Task: estimate the ωB97M-V//ωB97X-D3(BJ) result for gaseous PdMe2(PMe3) (name: dimethyl(trimethylphosphine)palladium).
Answer: carbon 2p content of the orbital vacated by vertical electron removal 54 %, palladium 4d content of the orbital vacated by vertical electron removal 35 % and rms radius of the orbital vacated by ionization without geometry relaxation 1.7 Å

Q: What does ωB97M-V//ωB97X-D3(BJ) give for gaseous NbHEt4 (name: tetraethylhydridoniobium)?
A: The carbon 2p content of the orbital vacated by vertical electron removal is 64 %, the hydrogen 1s content of the orbital vacated by vertical electron removal is 16 %, the niobium 4d content of the orbital vacated by vertical electron removal is 13 % and the rms radius of the orbital vacated by ionization without geometry relaxation is 2.0 Å.